Crystal; Case; Method; Remark; Result
copper impurity at the CSL Σ5 (310)[001] symmetric tilt boundary in fcc rhodium; areal solute density 1/0.91 nm⁻²; RPBE; the same calculation in r2SCAN missed its lab check; segregation energy at the most stable site, relative to a substitutional site in bulk Rh (negative = favorable segregation) -0.15 eV
interfacial F in the Rh(111)/N-TiN(111) coincidence interface (N-terminated TiN); substitutional on Rh (1.2 Å from the interface plane, one solute per 1.00 nm²), 16:13 commensurate cells, misorientation 13.9°, TiN strains -0.4% and -0.4%; r2SCAN; "not checked against measurements; an idealized interface, with no sites tried inside the TiN; a lower, rearranged form isn't counted"; dopant or impurity segregation energy, bulk Rh substitutional site as zero (negative if trapped) -1.72 eV
S at the Rh/SiO2 coincidence phase boundary, (111) plane of Rh against the O-terminated (0001) plane of α-quartz SiO2; area per solute 0.81 nm², supercell with 13:4 surface cells, rotation angle 13.9°, in-plane strains in SiO2 of -1.5% and -1.5%; PBEsol; "not checked against measurements; an idealized interface, with no sites tried inside the SiO2"; segregation energy at the most stable site, relative to a substitutional site in bulk Rh (negative = favorable segregation) -1.97 eV
P at the Rh/TaN coincidence phase boundary, (111) plane of Rh against the N-terminated (0001) plane of WC-type TaN; area per solute 1.00 nm², supercell with 16:13 surface cells, rotation angle 13.9°, in-plane strains in TaN of 1.5% and 1.5%; PBEsol; "not checked against measurements; an idealized interface, with no sites tried inside the TaN"; segregation energy at the most stable site, relative to a substitutional site in bulk Rh (negative = favorable segregation) -0.61 eV